Computed values

At the PBEsol level, Ge substituting for Sb in Sc4BiSb2 (space group I-42d) (1 in 8) shows a near-Fermi-level density of states (DOS, window half-width ≈ 0.4 eV) of 0.938 states/eV per atom.
According to MS-B86bl, MnCo3Se4 (space group P-43m, no. 215) has a near-Fermi-level density of states (DOS, window half-width ≈ 0.4 eV) of 0.774 states/eV per atom, a spin polarization near the Fermi level of -5.73 % and a largest single-site spin moment (m_max) of 4.060 μB.
At the r2SCAN+SOC level, YAuSi (space group P31m, no. 157) shows a near-Fermi-level density of states (DOS, window half-width ≈ 0.4 eV) of 0.187 states/eV per atom.
According to vdW-DF3-opt2, tetragonal YC2 (space group I4/mmm, no. 139) has a near-Fermi-level density of states (DOS, window half-width ≈ 0.4 eV) of 0.267 states/eV per atom.
According to PBEsol, neutral Vac_Ti (14-fold site) in Ti6NiAl2 (space group P-62m, no. 189) (calculated in a cell of 27 atoms) has a near-Fermi-level density of states (DOS, window half-width ≈ 0.4 eV) of 1.200 states/eV per atom.
According to WC, RhPtAl2 (space group Cmmm, no. 65) has a near-Fermi-level density of states (DOS, window half-width ≈ 0.4 eV) of 0.328 states/eV per atom.
At the PBEsol level, Sr2MgIn7 (space group P-4m2) shows a near-Fermi-level density of states (DOS, window half-width ≈ 0.4 eV) of 0.327 states/eV per atom.
According to vdW-DF2, IrInO4 (space group P2/c, no. 13) has a near-Fermi-level density of states (DOS, window half-width ≈ 0.4 eV) of 0.725 states/eV per atom.
At the r2SCAN+D3(BJ) level, In substituting for Sn (site 2 of 4) in Sn4S7Te (space group Pm) (25% In) (remark: doubtful: the average over energy may be far from the value at the Fermi level itself, and can even change the other way) shows a near-Fermi-level density of states (DOS, window half-width ≈ 0.4 eV) of 0.226 states/eV per atom.
According to r2SCAN, Y3Sc3RhSi2 (space group P-62m, no. 189) has a near-Fermi-level density of states (DOS, window half-width ≈ 0.4 eV) of 1.028 states/eV per atom.
According to PBEsol, neutral Vac_Ir in Cs2IrF6 (space group Fm-3m, no. 225) (calculated in a cell of 36 atoms) has a near-Fermi-level density of states (DOS, window half-width ≈ 0.4 eV) of 1.030 states/eV per atom, a spin polarization near the Fermi level of -59.85 %, a net μ_spin per cell of 7 μB and a largest single-site spin moment (m_max) of 0.986 μB.
According to r2SCAN, a neutral Ga vacancy in Zr3Ru4Ga (space group P4/mmm) (32-atom cell) has a near-Fermi-level density of states (DOS, window half-width ≈ 0.4 eV) of 0.414 states/eV per atom.
At the revTPSS level, Ta_W in C14 Be2W (space group P63/mmc, no. 194) (substitution level 1/12) shows a near-Fermi-level density of states (DOS, window half-width ≈ 0.4 eV) of 0.264 states/eV per atom.
According to PBEsol, Mg2CeSi2 (space group P4/mmm, no. 123) (remark: doubtful: the average over energy may be far from the value at the Fermi level itself, and can even change the other way) has a near-Fermi-level density of states (DOS, window half-width ≈ 0.4 eV) of 1.807 states/eV per atom.
According to r2SCAN+rVV10, neutral Cu_Co in TaCo2Cu (space group P4/mmm, no. 123) (calculated in a cell of 32 atoms) has a near-Fermi-level density of states (DOS, window half-width ≈ 0.4 eV) of 0.489 states/eV per atom.
At the r2SCAN level, La16SiSb11Bi4 (space group I-42m, no. 121) shows a near-Fermi-level density of states (DOS, window half-width ≈ 0.4 eV) of 0.320 states/eV per atom.